{"formula": "amorphous In-Ga-Zn-O (In:Ga:Zn = 1:4:1)", "case": "O atom (bonded to 1 In and 2 Ga; 2.54 Å from the defect) at an O vacancy (charge +2; the missing O was bonded to 2 Ga and 1 Zn; nearest metals Ga at 2.1 Å, Ga at 2.4 Å, Ga at 2.8 Å, Ga at 3.0 Å and Zn at 3.2 Å)", "xc": "DFT (r2SCAN)", "remark": "not checked against measurements; a learned potential made the glass; without the cell's charged background, about 0.2 eV higher per unit of positive charge; with the core hole its sign may differ", "initial-state O 1s binding energy relative to the average for oxygen in the defect-free film [eV]": 0.62, "defect-induced initial-state shift in the O 1s binding energy of the same atom [eV]": 0.61}
{"formula": "amorphous In-Zn oxide (In:Zn = 1:3)", "case": "O atom (bonded to 2 In and 2 Zn; 2.53 Å from the defect) at an O vacancy holding one H (charge -1; as H on metal; the missing O was bonded to 1 In and 3 Zn; nearest metals In at 1.5 Å, Zn at 1.8 Å, Zn at 1.9 Å, Zn at 2.2 Å and In at 3.3 Å)", "xc": "DFT (r2SCAN)", "remark": "not checked against measurements; a learned potential made the glass; it may ionize in a larger cell; metals trap two of the electrons, and in HSE06 such forms are almost never as stable as charge +1; without the cell's charged background, about 0.2 eV higher per unit of positive charge; with the core hole its sign may differ", "initial-state O 1s binding energy relative to the average for oxygen in the defect-free film [eV]": 0.11, "defect-induced initial-state shift in the O 1s binding energy of the same atom [eV]": -0.21}